First-principles data

Calculations on Ti3Pt2NiSi3 [P3m1] (+2% uniaxial strain along [11-20], other dimensions held) with LAK (remark: doubtful) yield an electron effective mass of 2.31 electron masses. With hybrid DFT (HSE06), we obtain for LaTaN2O [Fmmm] (-1.5% biaxial strain in the (001) plane) (remark: doubtful) an electron effective mass of 0.30 electron masses. Calculations on C6Al2Cl10N2S4 [P-1] (-1% uniaxial strain along [001]) with r²SCAN+D4 (remark: doubtful) yield an electron effective mass of 2.11 electron masses. With MS2, we obtain for tetragonal AuAlGeSe4 [No. 82] (lattice parameters set to AuAlSiSe4 values) an electron effective mass of 0.16 electron masses.